First-principles data

* RuCp2 adsorbed on bare NiSi(010), in the setting Pnma, whose b is the shortest axis, undissociated, 0.89 molecules/nm²: vdW-DF2 (remark: partly dissociated, with a bond stretched by over 18%; the thin slab distorts; the surface is metastable, as it has a lower form) shortest bond from adsorbate Ru to surface Si 2.39 Å